Computed values

According to PET-OMat-S (machine-learned potential), SnAlNaTe₂Se₂ [#5] has an enthalpy of formation of -0.60 eV/atom.
At the SCAN level, TaPtGa [F-43m] shows an enthalpy of formation of -0.89 eV/atom.
At the PET-OMAD-S (machine-learned potential) level, Zn₃MgNa₂Rb₂P₄ [#42] shows an enthalpy of formation of -0.44 eV/atom.
According to r2SCAN+rVV10, NiPTe [#156] has an enthalpy of formation of -0.11 eV/atom.
At the DFT-PBEsol level, In₃PAsSb [#156] shows an enthalpy of formation of -0.12 eV/atom.
At the rSCAN level, AuCsS₃ [#15] (remark: doubtful: it includes the strain energy of another functional's geometry) shows an enthalpy of formation of -0.57 eV/atom.
According to DFT-r2SCAN, Zr3ScAg4 [I4mm] has an enthalpy of formation of -0.15 eV/atom.
According to PBEsol+D3(BJ)-ATM, AgCuMgSiSe₄ [#82] has an enthalpy of formation of -0.44 eV/atom.
According to DFT-HSE06, RuV₅Si₂ [#115] has an enthalpy of formation of -0.71 eV/atom.
According to SOGGA, Hg₂Mg₂Se₃Te [#160] has an enthalpy of formation of -0.56 eV/atom.
According to DFT-PBEsol, CdAg₂GeTe₄ [#82] has an enthalpy of formation of -0.11 eV/atom.
According to DFT-r2SCAN, KCsTe [#216] has an enthalpy of formation of -1.20 eV/atom.
At the rev-vdW-DF2 level, Mg₂SCl₂ [#166] shows an enthalpy of formation of -1.88 eV/atom.
At the PET-OMat-S (machine-learned potential) level, Ga₃AlSbAs₃ [#6] shows an enthalpy of formation of -0.29 eV/atom.
According to PET-OMAD-S (machine-learned potential), BeMgSi₂P₄ [#82] has an enthalpy of formation of -0.35 eV/atom.
At the r2SCAN+rVV10 level, CoAsS₄ [#12] shows an enthalpy of formation of -0.36 eV/atom.